Calculated properties

| formula | system | theory | remark | log10 of the site-normalised net rate (s⁻¹) at 250 °C, parallel reactions not considered | log10 of the site-normalised net rate (s⁻¹) at 400 °C, parallel reactions not considered | log10 of the site-normalised net rate (s⁻¹) at 550 °C, parallel reactions not considered |
|---|---|---|---|---|---|---|
| amorphous SiO2 with 4.1 OH per nm² | reaction WF6 → WF5* + F* at a full inhibitor layer of bis(dimethylamino)dimethylsilane (bound by SiMe2(NMe2)2 + H* → SiC4H12N* + C2H7N; 2.1 per nm²), less one molecule per cell,, 1.45 nm² cell, gas at 10 Pa | transition-state theory on rev-vdW-DF2//r2SCAN+rVV10 | not checked against measurements; a product has no bond to the surface, and might desorb; one patch of a glass that a learned potential made; the reference layer relaxed to a lower form; the slab has a lower form; with estimated vibrations | -16.0 | -12.7 | -10.6 |